## CsRb3H4Se4 (P1, #1)
AM05 results
E_mix (ref. CsHSe and RbHSe, both P-1): 3.449 meV/atom